crystal	space group	case	theory	remark	result
A15 V3Pd	Pm-3n	+1.5% uniaxial strain along [111], other dimensions held	PBEsol	-	density of states within about 0.2 eV of the Fermi energy 1.618 states/eV per atom; energy difference ΔE with respect to the unstrained lattice 2.788 meV/atom; axial stress under uniaxial loading (tensile positive) 4.374 GPa
Ta2WMoCo8	P3m1	-	r2SCAN	-	B_0 212 GPa
rhombohedral Ga2Al2B3Sb7	#160	-	HSE06	doubtful: it includes the strain energy of another functional's geometry	heat of formation 0.16 eV atom⁻¹
rhombohedral Mg2Hg2SSe3	#160	-	PBEsol	-	C44 12.96 GPa; Poisson's ratio (Voigt–Reuss–Hill average) 0.368; v_L (polycrystal) 3.550 km/s; transverse elastic wave velocity in the polycrystal 1.623 km/s; θ_D from the mean sound velocity 182.5 K
wurtzite InSb	-	-	LDA	doubtful: it includes the strain energy of another functional's geometry	energy difference ΔE with respect to the C2/m phase -148.8 meV/atom
cubic Cu3Mg	#221	-	LDA	-	theoretical band-gap energy 0.00 eV
trigonal Pb5SnS3Te3	#156	+2.4% [0001] uniaxial strain, lateral dimensions fixed	PBEsol	doubtful: the gap is so narrow that the bands may be inverted	directional harmonic mean hole mass ⟨1/m_h*⟩⁻¹ 0.217 m_0
cubic Hf3Al	#223	fixed Nb3Al cell	PET-OMat-S (machine-learned potential)	-	B_0 187 GPa